With r2SCAN, we obtain for a V_O–F complex near the interface of Al$_{2}$O$_{3}$ with As-terminated In$_{0.5}$Ga$_{0.5}$As(001) (1.8 Å into amorphous Al$_{2}$O$_{3}$ from interface 1, the upper As-terminated In$_{0.5}$Ga$_{0.5}$As(001) face against Al$_{2}$O$_{3}$) (remark: one site in one model; one charge is only metastable; the glass itself may hold the carrier; the same calculation in HSE06 missed its lab check) a transition level above valence band of In0.5Ga0.5As (+1/0) of 0.22 eV, a transition level above valence band of In0.5Ga0.5As (+1/-1) of 0.27 eV and a transition level above valence band of In0.5Ga0.5As (0/-1) of 0.31 eV.